Sbᵢ⁰ in Al₃In₃P₄Sb₂ (space group P1) (vs. pure elements, 48 atoms/cell) was studied in HSE06 hybrid DFT (remark: doubtful: it includes the strain energy of another functional's geometry), where its formation energy equals 2.9 eV.

Within MACE-MPA-0 (machine-learned potential), the (010) surface of Ni5Ge (space group Cmmm) (10.4 Å film) is found to have a surface energy of 2.9 J/m2.

Within r²SCAN+D3(BJ), Al_Sn in SnSe₅ (space group C2/m) (1-in-6 replacement) is found to have a substitution energy of -0.5 eV.

MnFe4Ge3 (space group Im-3m) was studied in HSE06 hybrid DFT, where its magnetic moment equals 1.5 μB/atom.

Within r2SCAN meta-GGA, Pd_Sn⁰ in Sn₂InPd₈ (space group Immm) (calculated in a cell of 33 atoms) is found to have a density of states within about 0.4 eV of the Fermi level of 0.422 states/eV per atom.

Zn_Pt in PtIr₂ (space group Cmcm) (1-in-12 replacement) was studied in MS1, where its density of states within about 0.4 eV of the Fermi level equals 1.083 states/eV per atom.

Within v2-sregTM, v_Te⁰ (next to 3 Pb and 3 Sn) in Sn₂CdPb₃Te₆ (space group Pm) (calculated in a cell of 24 atoms) is found to have a density of states within about 0.4 eV of the Fermi level of 0.178 states/eV per atom.

Ga₃PtMg₃Ge₂(101̄0) (space group P6̄2m) (11.7 Å thick film) was studied in BEEF-vdW (remark: doubtful: it includes the strain energy of another functional's geometry), where its surface energy equals 0.7 J/m2.

Ga₄CoRuSc₃ (space group P6̄) was studied in DFT-LDA, where its calculated band gap equals 0.0 eV.

Within mBEEF, Co_Ir (4-fold site) in AlIr₅Mg₂B₂ (space group P4/mbm) (1-in-20 replacement) is found to have a density of states within about 0.4 eV of the Fermi level of 0.300 states/eV per atom.

Within r2SCAN meta-GGA, v_Ni⁰ in Ni₄Pt (space group I4/m) (calculated in a cell of 30 atoms) is found to have a density of states within about 0.4 eV of the Fermi level of 1.090 states/eV per atom, a spin polarisation near the Fermi level of -71.00 %, a net spin moment of the cell of 20.49 μB and a largest spin moment on one atom of 0.894 μB.

Zn substituting for Au in CsRb2Au3As2 (space group R-3m) (1 in 12) was studied in PET-OMat-S (machine-learned potential), where its substitution energy equals 0.5 eV.